DFT results

Nb4PbNa3O12 (space group Im-3, no. 204)
functional: DFT (r2SCAN)
heat of formation: -2.62 eV atom⁻¹

TaMg2B4 (space group R-3m, no. 166)
functional: DFT (r2SCAN)
heat of formation: -0.41 eV atom⁻¹

BiGa24In8P31 (space group Cm, no. 8)
functional: r2SCANh
heat of formation: -0.47 eV atom⁻¹

m-NbLaO4
functional: DFT (r2SCAN)
heat of formation: -3.42 eV atom⁻¹

Rh2Ni5O8 (space group P-1, no. 2)
functional: r2SCAN+U
heat of formation: -1.06 eV atom⁻¹

Nb2Sr2O5N (space group P4/nbm, no. 125)
functional: DFT (r2SCAN)
heat of formation: -2.85 eV atom⁻¹

AlRe5CrV3 (space group I4/mmm, no. 139)
functional: DFT (r2SCAN)
heat of formation: -0.28 eV atom⁻¹

Ti9Au2Si2C4N2 (space group R-3m)
functional: DFT (r2SCAN)
heat of formation: -1.05 eV atom⁻¹

SrV11As8O35 (space group P4)
functional: r2SCAN+U
heat of formation: -2.09 eV atom⁻¹

AlF3 (space group P6/mmm, no. 191)
functional: DFT (r2SCAN)
heat of formation: -3.86 eV atom⁻¹
expt.: AlF3 (R-3c): formation enthalpy -1504 kJ/mol (298 K)

InTa4Te8 (space group R3m)
functional: DFT (r2SCAN)
heat of formation: -0.42 eV atom⁻¹

CaSr4O5 (space group C2/m, no. 12)
functional: DFT (r2SCAN)
heat of formation: -3.02 eV atom⁻¹